Simulation summary

At the RPBE level, atomic O adsorbed on bare Ru(0001) (coverage 0.99 per nm²) shows a minimum O-Ru distance between adsorbate O and surface Ru of 2.01 Å. At the r2SCAN+rVV10 level, SiMe3(OH) adsorbed on bare RuAl(110) (non-dissociative adsorption, θ = 1.00 nm⁻²) shows a minimum O-Ru distance between adsorbate O and surface Ru of 2.27 Å, a largest Δd(Si-O) on adsorption of 0.033 Å and a largest Δd(C-H) on adsorption of 0.020 Å. According to rev-vdW-DF2, acetone adsorbed on bare RuO2(110) (non-dissociative adsorption, θ = 0.85 nm⁻²) has a minimum O-Ru distance between adsorbate O and surface Ru of 2.10 Å.